DFT results

PBEsol run on α-cristobalite SiO2(101) surface with 4.9 single silanol groups per nm², band of the O-H stretch of weakly hydrogen-bonded OH bonded to Si (the lower in wavenumber of 2 such; 2 modes per cell) at the reacting site after the step Zn-O-H* + HfCl4 → Zn-O-HfCl3* + HCl (earlier: ZnMe2 binds at O-H and loses Me as CH4, then H2O replaces the grafted group's Me with OH, releasing CH4), 1.6 nm² surface cell (remark: not checked against measurements; the product may have lower forms; rough, from few k-points) finished: sum of the two in-plane components of the infrared intensity per cell = 1100 km/mol
r²SCAN+rVV10 run on β-Si3N4(0001) with 6.0 NH2 and 6.0 NH per nm², band of the C-C stretch of CH bonded to two C and Ru (mixed with the bend of CH bonded to two C and Ru; 2 modes per cell) at the reacting site after the step N-H* + Ru(EtCp)(dmpd) → N-Ru(EtCp)* + Hdmpd (dmpd = 2,4-dimethylpentadienyl), 1.5 nm² cell (remark: not checked against measurements; the product may have lower forms) finished: infrared intensity per cell for polarization perpendicular to the surface = 0.3 km/mol
PBEsol run on Ru(0001) with 0.25 ML of O in hcp hollows, (2×2), band of the C-H stretch of CH3 bonded to N (the lower in wavenumber of 2 such; one mode per cell) at the reacting site after the step SiMe3(NMe2) → SiMe3* + NMe2*, 1.0 nm² surface cell (remark: not checked against measurements; the product may have lower forms) finished: infrared intensity per cell for polarization perpendicular to the surface = 0.8 km/mol
r²SCAN+rVV10 run on (2×1)-reconstructed Si(100) surface with each dimer capped by one NH2 and one H and all NH2 on the same side of the row, band of the antisymmetric C-H stretch of CH3 bonded to Si (6 modes per cell) at the reacting site after the step N-H* + SiMe3(NMe2) → N-SiMe3* + HNMe2, 1.2 nm² surface cell (remark: not checked against measurements; the product may have lower forms) finished: infrared intensity per cell for polarization perpendicular to the surface = 23 km/mol
PBEsol run on hydroxylated α-Al2O3(0001), with 15.3 bridging OH per nm², band of the bend of OH bonded to two Al (the highest in wavenumber of 4 such; 4 modes per cell) at the reacting site after the step O-H* + MoF6 → O-MoF5* + HF, 1.4 nm² cell (remark: not checked against measurements; the product may have lower forms) finished: infrared intensity per cell for polarization perpendicular to the surface = 34 km/mol